| formula | symmetry | system | functional | remark | atomic spin population (Voronoi partitioning) [electrons] |
|---|---|---|---|---|---|
| diamond cubic Si | Fd-3m | interstitial vanadium (V, which isn't a vacancy), charge +1, spin 2, about D2d symmetry, nucleus: Si with 4 Si at 2.35 to 2.41 Å and 1 V at 2.74 Å, 2.74 Å from the atom with the most spin, mean of 4 alike | r²SCAN on HSE06 geometries | the ground state is unsure | 0.084 |
| 4H-silicon carbide | - | substitutional P on the Si site adjacent to an interstitial H atom, 4H polytype, charge +1, spin 1/2, on the hexagonal site of Si, about C3v symmetry, nucleus: P with 1 H at 1.75 Å and 3 C at 1.77 Å, part of the defect and with the most spin | DD-PBE0 on HSE06 geometries | this charge is never the stable one | 0.392 |
| monoclinic hafnia | #14 | substitutional F on the O site, charge 0, spin 1/2, on the O site with 3 Hf at a mean 2.08 Å, about C1 symmetry, nucleus: Hf with 7 O at 2.04 to 2.26 Å, 5.66 Å from the atom with the most spin | DD-PBE0 on HSE06 geometries | - | 0.010 |